Calculations on the H<sub>i</sub>–V<sub>In</sub> center in c-indium(III) oxide (in its lowest form at each charge) with r2SCAN (remark: not checked against measurements) yield a lowest eigenvalue of the elastic dipole tensor in charge state -2, with the Fermi level at the VBM (positive for lattice expansion) of -1.2 eV, a middle eigenvalue of the elastic dipole tensor, charge state -2, E<sub>F</sub> at the valence band maximum (positive for lattice expansion) of 3.8 eV and a maximum eigenvalue of the elastic dipole tensor P<sub>ij</sub> for q = -2 and E<sub>F</sub> = E<sub>VBM</sub> (positive = expansive) of 4.4 eV.

Calculations on Mg<sub>Al</sub> in θ-aluminum oxide (C2/m) (in its lowest form at each charge) with HSE06 (remark: the supercell may bias an open shell's anisotropy; not checked against measurements) yield a lowest principal elastic dipole moment at charge 0 (positive sign: defect expands the lattice) of 5.0 eV, a second-largest principal component of the elastic dipole tensor for charge state 0 (positive if the defect expands the lattice) of 9.1 eV and a largest principal value of the elastic dipole tensor in charge state 0 (positive for lattice expansion) of 9.4 eV.

Calculations on the Ti<sub>Hf</sub>–C<sub>O</sub> center in hafnia (HfO<sub>2</sub>) (Pca2<sub>1</sub>) (in its lowest form at each charge) with DD-r2SCAN (remark: not checked against measurements) yield a lowest eigenvalue of the elastic dipole tensor in charge state +2, with the Fermi level at the VBM (positive for lattice expansion) of -6.9 eV, a middle eigenvalue of the elastic dipole tensor, charge state +2, E<sub>F</sub> at the valence band maximum (positive for lattice expansion) of 0.3 eV and a maximum eigenvalue of the elastic dipole tensor P<sub>ij</sub> for q = +2 and E<sub>F</sub> = E<sub>VBM</sub> (positive = expansive) of 5.5 eV.

With HSE06, we obtain for the O<sub>i</sub>–B<sub>C</sub> center in 4H-silicon carbide (in its lowest form at each charge) (remark: not checked against measurements) a lowest eigenvalue of the elastic dipole tensor in charge state +1, with the Fermi level at the VBM (positive for lattice expansion) of 5.9 eV, a middle eigenvalue of the elastic dipole tensor, charge state +1, E<sub>F</sub> at the valence band maximum (positive for lattice expansion) of 18.2 eV and a maximum eigenvalue of the elastic dipole tensor P<sub>ij</sub> for q = +1 and E<sub>F</sub> = E<sub>VBM</sub> (positive = expansive) of 29.0 eV.